{"compound": "(2×2)-O/Ru(0001) (0.25 ML, hcp hollow)", "system": "surface Ru atom (bonded to O and 9 Ru, and to Cl of the adsorbate; 1.1 Å below the adsorbate-free surface's top heavy atom; one of 4 alike) beside reacted SiMeCl3 (split into CH3ClSi (on O and Ru) and 2 × Cl (on Ru)), adsorbate coverage of 0.99 per nm²", "method": "RPBE ΔSCF on r2SCAN+rVV10 geometries", "remark": "its lab check passed, but had no case like this; other products may be lower", "Ru 3d5/2 core-level binding energy relative to EF (calibrated against one experimental peak) [eV]": 280.09, "EB(Ru 3d5/2) − EB(substrate Ru 3d5/2) [eV]": 0.10}